{"formula": "Sn₂S₃Se", "sg": "#156", "case": "(0001)-plane biaxial strain: +1%", "xc": "PBE+D3(BJ)", "strain-induced change in total energy [meV/atom]": 1.784, "⟨σ∥⟩ (tension positive) [GPa]": 1.330}
{"formula": "NaKH₂Te₂", "sg": "#6", "case": "+3.6% uniaxial deformation along [010], cell otherwise fixed", "xc": "PET-MAD-S 1.6 (machine-learned potential)", "strain-induced change in total energy [meV/atom]": 2.144, "uniaxial stress (tension positive) [GPa]": 0.632}
{"formula": "Cs2Rb2Cl3Br", "sg": "P4mm", "case": "+1.6% biaxial strain in the (100) plane", "xc": "PBE", "strain-induced change in total energy [meV/atom]": 1.344, "⟨σ∥⟩ (tension positive) [GPa]": 0.359}
{"formula": "Co₂NiSiGe", "sg": "#187", "case": "biaxially strained by +3% in the (0001) plane, cell otherwise fixed", "xc": "SevenNet-l3i5 (machine-learned potential)", "strain-induced change in total energy [meV/atom]": 22.58, "⟨σ∥⟩ (tension positive) [GPa]": 9.639}
{"formula": "IrPtGe₂", "sg": "#26", "case": "(001)-plane biaxial strain: -1.6%", "xc": "PET-OMat-S (machine-learned potential)", "strain-induced change in total energy [meV/atom]": 5.867, "⟨σ∥⟩ (tension positive) [GPa]": -3.628}
{"formula": "stannic selenide", "case": "isolated sheet, ε_biax = +2.4% in plane", "xc": "LDA", "strain-induced change in total energy [meV/atom]": 11.15, "average in-plane stress (tensile positive) [N/m]": 1.815}
{"formula": "Rb₂FBr", "sg": "#127", "case": "+1% uniaxial deformation along [100], cell otherwise fixed", "xc": "MACE-MPA-0 (machine-learned potential)", "strain-induced change in total energy [meV/atom]": 0.277, "uniaxial stress (tension positive) [GPa]": 0.273}
{"formula": "alpha-PbO2-type titanium(IV) oxide", "case": "(001)-plane biaxial strain: -1.5%", "xc": "PBEsol", "strain-induced change in total energy [meV/atom]": 5.644, "⟨σ∥⟩ (tension positive) [GPa]": -5.699}
{"formula": "SnPb₂Se₂Te", "sg": "#107", "case": "-0.75% strain applied along the [100] axis", "xc": "PET-MAD-S 1.6 (machine-learned potential)", "strain-induced change in total energy [meV/atom]": 0.210, "uniaxial stress (tension positive) [GPa]": -0.291}
{"formula": "Co2PtPd2Ni3", "sg": "Pmm2", "case": "+3% shear strain between [001] and [100]", "xc": "PET-OMat-S (machine-learned potential)", "strain-induced change in total energy [meV/atom]": 3.849, "shear stress component [GPa]": 3.239}
{"formula": "3C-carborundum", "sg": "#216", "case": "+2% strain applied along the [001] axis", "xc": "GFN1-xTB (tight binding)", "strain-induced change in total energy [meV/atom]": 3.451, "uniaxial stress (tension positive) [GPa]": 4.958}
{"formula": "TaSiC₂", "sg": "#186", "case": "+3.6% [1-100]/[11-20] shear strain", "xc": "MACE-MPA-0 (machine-learned potential)", "strain-induced change in total energy [meV/atom]": 3.799, "shear stress component [GPa]": 2.694}
{"formula": "MgCdSSe", "sg": "P3m1", "case": "+2.4% biaxial strain in the (10-10) plane", "xc": "vdW-DF-cx", "strain-induced change in total energy [meV/atom]": 6.300, "⟨σ∥⟩ (tension positive) [GPa]": 1.627}
{"formula": "ScTaO4", "sg": "P21", "case": "+1% uniaxial strain along [100], other dimensions held", "xc": "PET-MAD-S 1.6 (machine-learned potential)", "strain-induced change in total energy [meV/atom]": 1.212, "uniaxial stress (tension positive) [GPa]": 3.548}
{"formula": "NiFeGe", "sg": "#194", "case": "biaxially strained by +2.4% in the (11-20) plane, cell otherwise fixed", "xc": "LDA", "remark": "doubtful", "strain-induced change in total energy [meV/atom]": 16.12, "⟨σ∥⟩ (tension positive) [GPa]": 8.920}
{"formula": "TiWSi₂", "sg": "#25", "case": "(001)-plane biaxial strain: +1%", "xc": "PET-MAD-S 1.6 (machine-learned potential)", "strain-induced change in total energy [meV/atom]": 2.048, "⟨σ∥⟩ (tension positive) [GPa]": 2.267}